According to r2SCAN with HSE06 band edges, P on S's site in KNaS (Pnma) (in the growth that favours it most) has a formation energy with Fermi level in mid gap of 0.92 eV.
According to r2SCAN+rVV10, the (120) surface of Sr5In2Bi6 (Pbam) (ending in half a plane of Sr over SrBi) has a tensile surface stress averaged over directions of 0.3 N/m.
At the DFT (r2SCAN) level, Hf on Ge's site next to P on Ge's site in alpha-quartz GeO2 (P3121) (remark: the host may rearrange around Hf_Ge–P_Ge(-1); the host may rearrange around P_Ge(-1)) shows a binding energy (positive if they attract) (Hf_Ge(0) + P_Ge(-1) → Hf_Ge–P_Ge(-1)) of 0.77 eV.
At the DFT (r2SCAN) level, the (001) surface of YPd (Cmcm) (ending in YPd over YPd) shows an outer atoms move out from slab middle (Y) of -0.12 Å and an outer atoms move out from slab middle (Pd) of -0.13 Å.